First-principles data

| Formula | Symmetry | Case | Theory | Remark | Result |
|---|---|---|---|---|---|
| a-InGaZnO4 (cooling rate 3 K/ps) | - | O atom (bonded to 1 In, 1 Ga and 1 Zn; 2.79 Å from the defect) at an O vacancy holding one H (charge +1; as H on metal; the missing O was bonded to 1 In, 1 Ga and 2 Zn; nearest metals Zn at 1.7 Å, Zn at 1.8 Å, Ga at 2.1 Å, In at 3.0 Å and Zn at 3.2 Å) | HSE06 on r²SCAN geometries | such values missed their lab check; a learned potential made the glass; includes a lasting rearrangement of the glass; the sign means little, as η is near 1 | NQCC C_Q for ¹⁷O 5.64 MHz |
| a-In–Ga–Zn–O with cation ratio In:Ga:Zn = 1:1:4 | - | O atom (bonded to 4 Zn at 1.93 to 1.99 Å), quenched, defect-free, sample ID 4 | HSE06 on r²SCAN geometries | such values missed their lab check; a learned potential made the glass | NQCC C_Q for ¹⁷O -2.56 MHz |
| diamond-cubic Ge | Fd-3m | C on Ge's site next to interstitial H, net spin 1 μB at charge 0 and 0 μB at charge -1, in a metastable form at charge 0 | HISS | it has rearranged away from the named sites; such values missed their lab check | effective phonon energy ħΩ in charge state 0, along the 0/-1 configuration coordinate 14 meV; lattice relaxation energy in charge state -1, starting from the relaxed structure of charge state 0 0.39 eV; HR factor, q = -1, starting at the q = 0 geometry 25; effective phonon energy ħΩ in charge state -1, along the 0/-1 configuration coordinate 16 meV; emission FWHM at 0 K for electron capture in charge state 0 0.17 eV |
| Hf lattice-matched in-plane to an Mg(0001) substrate | - | 3 ML | r²SCAN+rVV10 | - | WF 4.34 eV; nearest-neighbor distance from the first layer to substrate Mg 3.18 angstrom; abs(μ_spin) per atom (Hirshfeld, top layer) 0.84 μB; surface-layer d-band centre with respect to the Fermi level 1.76 eV |
| gas-phase reaction Se(OMe)2 + NH3 → Se(NH2)(OMe) + MeOH | - | - | transition-state theory on PBE0-D3(BJ) | not checked against measurements; the barrier from the reactants' complex may be much higher | log10 of the pseudo-first-order rate coefficient (s⁻¹) at 200 °C under 100 Pa of the co-reactant -11.3; log10 of the pseudo-first-order rate coefficient (s⁻¹) at 300 °C under 100 Pa of the co-reactant -8.9; log10 of the pseudo-first-order rate coefficient (s⁻¹) at 400 °C under 100 Pa of the co-reactant -7.2 |
| Sc-doped tetragonal (P42/nmc) HfO2 with Sc on 6.25% of cation sites and compensating vacancies on 1.56% of O sites | - | coherent with the (001) plane of the polar phase at -1% biaxial strain, in its own most stable orientation, one SQS supercell (Hf30Sc2O63) | r²SCAN+rVV10 | - | mean qB(Sc) 2.13 e; mean qB(Hf) 2.73 e; mean qB(O) -1.37 e |
| tungsten semicarbide | P-31m, #162 | vacancy-mediated Si diffusion, substitutional on the W site, paired with a W vacancy, chemical potentials limited by the elemental phases or spontaneous vacancy formation, competing compounds neglected | RPBE on r²SCAN geometries | the same calculation in r2SCAN missed its lab check; diffusion in real samples may be far faster | Ea for diffusion, equilibrium cv, W-rich 3.09 eV; Ea for diffusion, equilibrium cv, C-rich 3.03 eV |
| otherwise bare Si(001)-2×1 with a single-atomic-layer Ge termination | - | reaction SiHCl* → SiCl* + H* (decomposition of an adsorbed fragment; the group's H moves to a surface Ge atom that is bonded to its site) bridging neighbouring atoms of two dimers in one row (Ge and Ge), cell cross-section 2.36 nm² parallel to the surface | RPBE//r²SCAN+rVV10 | r2SCAN+rVV10 missed its lab check on barriers; a state with two lone dangling bonds may have a lower, spin-polarized form | activation barrier relative to the start of the reaction pathway 0.85 eV; Ea,rev 0.75 eV |
| a-In–Ga–Zn–O with cation ratio In:Ga:Zn = 2:2:1 | - | O atom (bonded to 3 Ga at 1.84 to 1.99 Å), quenched, defect-free, sample ID 5 | DFT-r2SCAN | such values missed their lab check; a learned potential made the glass | NQCC C_Q for ¹⁷O 5.38 MHz; asymmetry ηQ of the quadrupole coupling tensor 0.53 |
| LiRh2Si2 | P4/mbm, #127 | r2SCAN lattice parameters and atomic positions | DFT-HSE06 | - | ⟨vF⟩ 8.26 ×10⁵ m/s |
| Al3Sc | Pm-3m | Re on Sc's site | LAK + defect scattering theory | not checked against measurements | residual resistivity per atomic percent in the dilute limit 21.8 μΩ cm per at.% |
| a-Si3N4 surface bearing 4.3 NH2 groups and 4.3 NH groups per nm² | - | reaction [CHO2]* + HfCl4 → Cl* + [CHO2]HfCl3 at a full inhibitor layer of HCOOH (bound by HCOOH + NH2* → CHO2* + NH3; 4.3 per nm²), less one molecule per cell,, 1.16 nm² surface unit cell, gas-phase pressure of 10 Pa | transition-state theory on optB88-vdW//r²SCAN+rVV10 | not checked against measurements; an unconfirmed saddle; its edge-sharing tetrahedra may be unusually reactive; one patch of a glass that a learned potential made; the slab has a lower form; with estimated vibrations | log10 of the site-normalised net rate (s⁻¹) at 150 °C, parallel reactions not considered -3.4; log10 of the site-normalised net rate (s⁻¹) at 250 °C, parallel reactions not considered 0.3; log10 of the site-normalised net rate (s⁻¹) at 350 °C, parallel reactions not considered 1.1 |
| Ge2SrZn2 | I4/mmm, #139 | r2SCAN lattice parameters and atomic positions | HSE06 + Boltzmann transport with a constant mean free path | not checked against measurements | transverse orbital magnetoresistance Δρ/ρ at Bλ = 100 T nm (averaged over three axes) 4.0 %; transverse orbital magnetoresistance Δρ/ρ at Bλ = 1000 T nm (averaged over three axes) 100 %; longitudinal orbital magnetoresistance Δρ/ρ at Bℓ = 100 T nm, averaged over three axes 2.0 %; longitudinal orbital magnetoresistance Δρ/ρ at Bℓ = 1000 T nm, averaged over three axes 24 % |
| rutile-type TiO2 | - | (100) film clamped to the lattice of IrO2, space group Pnn2, the ideal rutile cell's axes | DFT (LDA) | not checked against measurements | a-axis length 4.485 angstrom; cell parameter along the b axis 4.440 angstrom; c-axis length 3.140 angstrom; volume per formula unit 31.25 Å³ |
| amorphous In-Zn mixed oxide with a molar In-to-Zn ratio of 1:3 | - | O atom (bonded to 3 In and 1 Zn; to 3 In and 2 Zn without the defect; 3.04 Å from the defect) at interstitial H (charge +1; as a hydroxyl; nearest metals Zn at 2.4 Å, Zn at 2.4 Å, Zn at 2.5 Å, Zn at 2.9 Å and Zn at 2.9 Å) | DFT-r2SCAN | such values missed their lab check; a learned potential made the glass | NQCC C_Q for ¹⁷O 4.43 MHz; asymmetry ηQ of the quadrupole coupling tensor 0.54 |
| gas-phase dissociation ZrCl3(NMe2) → ZrCl3 + NMe2 | - | - | r²SCAN-D4//ωB97X-D3(BJ) | not checked against measurements | bond dissociation energy (BDE) at 0 K 3.69 eV |